{"formula": "(100) α-CdSO4 surface", "sg": "No. 31", "case": "6.6 Å thin film", "xc": "r2SCAN+D4", "electron affinity χ [eV]": 4.5}
{"formula": "(111) fluorite CeO2 surface", "case": "6.3 Å thin film", "xc": "revPBE+D3(BJ)", "electron affinity χ [eV]": 4.8, "expt.": "CeO2 (Fm-3m): electron affinity = 4 eV (from conduction band minimum versus vacuum)"}
{"formula": "(100) LiGaSSe surface", "sg": "No. 31", "case": "5.8 Å thin film", "xc": "DFT (PBEsol)", "electron affinity χ [eV]": 4.0}
{"formula": "In3GaSe3S", "sg": "No. 6", "case": "sheet, 3-layer", "xc": "r2SCAN meta-GGA", "remark": "doubtful", "electron affinity χ [eV]": 4.2}
{"formula": "BSb", "case": "Si at the B position (Si_B) in a sheet, 1 in every 16 substituted", "xc": "RPBE", "remark": "doubtful", "electron affinity χ [eV]": 4.3}
{"formula": "SrF2", "case": "(110) film, slab thickness of about 8 Å", "xc": "optB88-vdW", "electron affinity χ [eV]": 1.2}
{"formula": "(100) ZrO2 surface", "sg": "No. 137", "case": "9.0 Å thin film", "xc": "DFT (PBE)", "electron affinity χ [eV]": 2.1, "expt.": "ZrO2 (phase not stated): electron affinity = 2.4 eV"}
{"formula": "(11-20) Hg5SSe2Te2 surface", "sg": "No. 160", "case": "6.8 Å thin film", "xc": "DFT (PBE)", "electron affinity χ [eV]": 4.6}